| formula | symmetry | measured | functional | remark | result |
|---|---|---|---|---|---|
| orthorhombic TaNbP2 | Pmm2 | - | PET-OMat-S (machine-learned potential) | - | modulus of rigidity (Hill average) 123.4 GPa; E_Hill 305.7 GPa; Poisson's ratio νH in the Hill approximation 0.239; longitudinal wave velocity of the polycrystalline aggregate 6.439 km/s; vt (polycrystal) 3.770 km/s; Debye temperature from elastic constants 493.3 K |
| RuNiSi4 | P4/mmm | - | MACE-MPA-0 (machine-learned potential) | doubtful: it relaxed to a cell whose proportions differ from the given one's by over 8% | modulus of rigidity (Hill average) 27.01 GPa; E_Hill 76.89 GPa; C11 226.7 GPa; C12 122.0 GPa; C13 151.0 GPa; C33 207.1 GPa |
| orthorhombic Ba2Si3 | Imm2 | - | MACE-MPA-0 (machine-learned potential) | - | modulus of rigidity (Hill average) 16.43 GPa; E_Hill 42.94 GPa; Poisson's ratio νH in the Hill approximation 0.306; longitudinal wave velocity of the polycrystalline aggregate 3.868 km/s; vt (polycrystal) 2.043 km/s; Debye temperature from elastic constants 218.2 K |
| orthorhombic TaVN2 | Amm2 | - | MACE-MPA-0 (machine-learned potential) | - | modulus of rigidity (Hill average) 124.1 GPa; E_Hill 326.8 GPa |
| monoclinic ZrGeSi2O8 | Pm | - | SevenNet-0 (machine-learned potential) | - | modulus of rigidity (Hill average) 122.3 GPa; E_Hill 313.2 GPa |
| rock salt stannous selenide | - | SnSe (Pnma): shear modulus = 9.7 GPa (ultrasonic pulse echo), Young's modulus = 26.4 GPa (ultrasonic pulse echo), Poisson's ratio = 0.37 (ultrasonic pulse echo) | DFT-PBEsol | - | modulus of rigidity (Hill average) 26.91 GPa; E_Hill 69.33 GPa; C11 144.1 GPa; C12 9.84 GPa; C44 12.99 GPa; Poisson's ratio νH in the Hill approximation 0.288 |
| tetragonal Bi2O2Se (bismuth oxyselenide) | I4/mmm | Young's modulus = 59.9 GPa | DFT-PBEsol | - | modulus of rigidity (Hill average) 34.72 GPa; E_Hill 91.98 GPa; C11 164.3 GPa; C12 78.65 GPa; C13 47.75 GPa |
| orthorhombic Ti4TaNb2Al9 | Pmmm | - | PET-OMat-S (machine-learned potential) | - | modulus of rigidity (Hill average) 51.45 GPa; E_Hill 135.1 GPa |
| hexagonal ZrSiC2 | P63mc | - | PET-MAD-S 1.6 (machine-learned potential) | - | modulus of rigidity (Hill average) 68.77 GPa; E_Hill 180.0 GPa; C11 271.0 GPa; C12 81.32 GPa; C13 92.94 GPa; C33 347.8 GPa |
| hexagonal TaNbC2 | P-6m2 | - | PET-OMat-S (machine-learned potential) | - | modulus of rigidity (Hill average) 57.10 GPa; E_Hill 158.1 GPa |
| trigonal BaCd2CSe | P3m1 | - | PET-MAD-S 1.6+D3(BJ) (machine-learned potential) | - | modulus of rigidity (Hill average) 32.78 GPa; E_Hill 82.88 GPa; C11 95.61 GPa; C12 32.48 GPa; C13 41.84 GPa; C33 106.0 GPa |
| tetragonal HgIn2S4 (mercury thioindate) | I-4 | - | PET-OMat-S (machine-learned potential) | - | modulus of rigidity (Hill average) 15.56 GPa; E_Hill 39.20 GPa; C11 38.04 GPa; C12 20.32 GPa; C13 21.80 GPa; C33 41.38 GPa |